Sr3GaTi2O9 (P-3m1) by r2SCAN → plasma frequency 1.81 eV, rms Fermi velocity 2.32 ×10⁵ m/s, resistivity times mean free path 38.0 ×10⁻¹⁶ Ω m², lowest plasma frequency 1.80 eV, highest plasma frequency 1.81 eV, resistivity times mean free path along best axis 37.8 ×10⁻¹⁶ Ω m²
Te$_{3}$SeO$_{8}$ (P$\bar{1}$, #2) by GW (G₀W₀@r2SCAN) → calculated band gap 4.43 eV
GaZn$_{3}$Pt$_{12}$ (P4/mmm, #123) by r2SCAN → formation energy -0.39 eV per atom
CuPt$_{7}$ (Fm$\bar{3}$m, #225) by r2SCAN → colour CIELAB (L*) 90, colour CIELAB (a*) 0.00, colour CIELAB (b*) 4, colour CIELAB (C*) 4